{"formula": "HfO2(-111) (monoclinic, hydroxylated, 2.3 terminal OH nm⁻² + 2.3 bridging OH nm⁻²)", "case": "O atom (in CO2; bonded to C, and to Hf of the surface; one of 2 alike) of reacted CO2 (turned into CHO3 (with OH from the slab, on Hf)), coverage 0.76 per nm²", "xc": "PBEsol ΔSCF on r2SCAN+rVV10 geometries", "remark": "not checked against measurements; other products may be lower", "chemical shift ΔEb of the oxygen 1s binding energy relative to oxygen bonded to carbon in CO2 vapour [eV]": -4.07}